Simulation summary

An O atom (bonded to 1 H at 0.98 Å, 1 Al at 1.94 Å and 1 Ga at 1.94 Å; bonded to the added H; 0.9 Å into the amorphous InGaZnO4 from the interface) at a Ga vacancy with added 2 H (charge -1; 2.0 Å into the amorphous InGaZnO4 from the interface) in a stack of a-Al2O3/a-InGaZnO4 stack was studied in PBEsol ΔSCF on HSE06 geometries (remark: atoms' shifts narrowly missed their lab check; one small model of the interface; includes a wider rearrangement of the stack; a lower structure may be missing), where its core-level O 1s binding-energy shift (relative to the mean line inside the amorphous InGaZnO4 without the defect) equals 0.64 eV, its initial-state part of the O 1s shift (relative to the mean line inside the amorphous InGaZnO4 without the defect) equals -0.50 eV and its final-state (screening) part of the O 1s shift (relative to the mean line inside the amorphous InGaZnO4 without the defect) equals 1.14 eV.